Calculated properties

| Crystal | Case | Method | Remark | E_m of the substitutional Au–Cu vacancy pair along [1̄01] [eV] | E_m of the substitutional Au–Cu vacancy pair along [12̄1] [eV] |
|---|---|---|---|---|---|
| Au interface diffusion at the Cu(111) ∥ TaN(0001) CSL interface (WC-type TaN, N termination) | 4:3 lattice match, 30° rotation, strains of -0.6% and -0.6% in TaN | r2SCAN meta-GGA | this method missed its lab check; an idealized interface | 1.54 | 1.54 |